DFT results

Q: What does r²SCAN give for ScHfPtZn in P4mm?
A: The formation enthalpy is -0.77 eV per atom.

Q: What does HSEsol give for In3RuFe2 in P4/mmm (remark: doubtful: the cell isn't fully relaxed)?
A: The magnetization M is 0.98 μB per atom.

Q: What does PBEsol give for ZnCd2Al3Bi3S3 in Cm?
A: The volume per atom is 27.2 Å³ per atom.

Q: What does PBEsol give for InAlN2 in P-4m2 (ε_[100] = +1%, uniaxial)?
A: The volume per atom is 12.8 Å³ per atom.

Task: estimate the PBEsol+U+D3 result for AuLuO2 in P63/mmc.
Answer: electron band mass 0.54 m_0

Q: What does SevenNet-0 (machine-learned potential) give for IrPdGe in P4/nmm (remark: without LO-TO splitting)?
A: The highest-frequency Γ mode without LO–TO splitting is 243 cm-1.

Task: estimate the SCAN result for Al4TaSc in F-43m.
Answer: volume per atom 16.5 Å³ per atom

Q: What does PBEsol give for CuTiZr2 in P4/mmm?
A: The density of states within about 0.2 eV of the Fermi energy is 0.784 states/eV per atom, the ⟨vF⟩ is 3.046 10⁵ m/s, the arithmetic mean of the Voigt and Reuss shear moduli is 46.71 GPa, the VRH Young's modulus is 123.7 GPa, the elastic stiffness coefficient c11 is 182.6 GPa and the elastic stiffness coefficient c12 is 64.49 GPa.